Simulation summary

PBE0-D4//rev-vdW-DF2 gives solid Pr(C13H23)3 (C13H23 has SMILES C=C(C=C([CH2-])C(C)(C)C)C(C)(C)C) (molecular crystal, space group P-1, 2 formula units per primitive cell) (remark: the same calculation in rev-vdW-DF2 missed its lab check on differences between like compounds) a ΔE_sub (static, no vibrations) of 135.5 kJ/mol, a latent heat of sublimation at 298 K, estimated by subtracting 2RT from the static energy of 130.6 kJ/mol and a D4 London dispersion contribution to the sublimation energy (no vibrations) of 167.3 kJ/mol. r²SCAN-D4//rev-vdW-DF2 gives solid La(C11H21Si2)3 (C11H21Si2 has SMILES C[Si](C)(C)c1cc[c-]([Si](C)(C)C)c1) (molecular crystal, space group P21/c, 4 formula units per primitive cell, hypothetical packing copied from the Y analogue) (remark: the same calculation in rev-vdW-DF2 missed its lab check on differences between like compounds) a ΔE_sub (static, no vibrations) of 150.5 kJ/mol, a latent heat of sublimation at 298 K, estimated by subtracting 2RT from the static energy of 145.5 kJ/mol and a D4 London dispersion contribution to the sublimation energy (no vibrations) of 120.0 kJ/mol. rev-vdW-DF2 predicts that the sublimation Ga2(CH2SiMe3)4(OiPr)2(s) → Ga2(CH2SiMe3)4(OiPr)2(g) (CH2SiMe3 has SMILES C[Si](C)(C)[CH2-]) (molecular crystal, space group P-1, 2 formula units per primitive cell, hypothetical packing copied from the In analogue) (remark: this method missed its lab check on differences between like compounds; this functional's sublimation energies depend on the pseudopotentials) has a ΔE_sub (static, no vibrations) of 161.9 kJ/mol, a latent heat of sublimation at 298 K, estimated by subtracting 2RT from the static energy of 157.0 kJ/mol, a negative of the intermolecular contribution to the lattice energy (−U_inter) of 166.8 kJ/mol and a monomer relaxation energy E(optimized) − E(crystal geometry) of -4.9 kJ/mol. r²SCAN+rVV10//rev-vdW-DF2 gives solid Li4Rb4(OtBu)8 (molecular crystal, space group P21, 2 formula units per primitive cell) (remark: the same calculation in rev-vdW-DF2 missed its lab check on differences between like compounds) a ΔE_sub (static, no vibrations) of 174.1 kJ/mol and a latent heat of sublimation at 298 K, estimated by subtracting 2RT from the static energy of 169.1 kJ/mol. rev-vdW-DF2 predicts that solid Li4Na4(OtBu)8 (molecular crystal, space group P21, 4 formula units per primitive cell) (remark: this method missed its lab check on differences between like compounds; this functional's sublimation energies depend on the pseudopotentials) has a ΔE_sub (static, no vibrations) of 155.8 kJ/mol, a latent heat of sublimation at 298 K, estimated by subtracting 2RT from the static energy of 150.8 kJ/mol, a negative of the intermolecular contribution to the lattice energy (−U_inter) of 165.0 kJ/mol and a monomer relaxation energy E(optimized) − E(crystal geometry) of -9.2 kJ/mol. r²SCAN-D4//rev-vdW-DF2 gives solid Cu3(C9H24N3Si2)2(hmds) (C9H24N3Si2 has SMILES CN(C)C(=N[Si](C)(C)C)[N-][Si](C)(C)C) (molecular crystal, space group C2/c, 2 formula units per primitive cell) (remark: the same calculation in rev-vdW-DF2 missed its lab check on differences between like compounds) a ΔE_sub (static, no vibrations) of 154.0 kJ/mol, a sublimation enthalpy ΔH_sub at 298 K of 152.1 kJ/mol and a D4 London dispersion contribution to the sublimation energy (no vibrations) of 118.5 kJ/mol. rev-vdW-DF2 predicts that solid Al(C9H15O2)3 (C9H15O2 has SMILES CCCCC(C(C)=O)=C(C)[O-]) (molecular crystal, space group P-1, 2 formula units per primitive cell, hypothetical packing copied from the Co analogue) (remark: this method missed its lab check on differences between like compounds; this functional's sublimation energies depend on the pseudopotentials) has a ΔE_sub (static, no vibrations) of 201.1 kJ/mol, a latent heat of sublimation at 298 K, estimated by subtracting 2RT from the static energy of 196.1 kJ/mol, a negative of the intermolecular contribution to the lattice energy (−U_inter) of 221.7 kJ/mol and a monomer relaxation energy E(optimized) − E(crystal geometry) of -20.6 kJ/mol. r²SCAN-D4//rev-vdW-DF2 predicts that the sublimation 1/2 Ti2(C8H14NO2)2(OiPr)6(s) → TiC17H35NO5(g) (C8H14NO2 has SMILES COCCN=C(C)C=C(C)[O-]) (molecular crystal, space group P-1, 1 formula unit per primitive cell, hypothetical packing copied from the Zr analogue) (remark: the same calculation in rev-vdW-DF2 missed its lab check on differences between like compounds) has a ΔE_sub (static, no vibrations) of 123.9 kJ/mol and a sublimation enthalpy ΔH_sub at 298 K of 119.0 kJ/mol.